DFT results

With LDA, we obtain for Mn2SeTe (space group P-6m2) (+1% biaxial strain in the (11-20) plane, other dimensions held) (remark: doubtful) a density of states within about 0.2 eV of the Fermi level of 0.127 states/eV per atom.